Calculations on Sr2TeF2 [I4/mmm] with DFT-r2SCAN yield a r2SCAN gap without the coupling of 2.83 eV. Calculations on NiSn3(PO4)4 [Pm] with r2SCAN+U yield a log moment slope with log volume of -0.03 and a hydrostatic bulk modulus of 41.9 GPa. With r2SCAN+U, we obtain for Cu4PtO5 [P2/m] a theoretical least direct gap of 0.73 eV and a theoretical band gap with spin-orbit coupling of 0.60 eV. With DFT-r2SCAN, we obtain for Cu2Al2TeS3 [C2] a bulk over shear modulus of 2.22, a longitudinal sound speed of 5.45 km/s, a transverse sound speed of 2.89 km/s, a mean sound speed of 3.23 km/s, a Debye temperature of 352 K and a minimum lattice thermal conductivity of 0.84 W/(m K).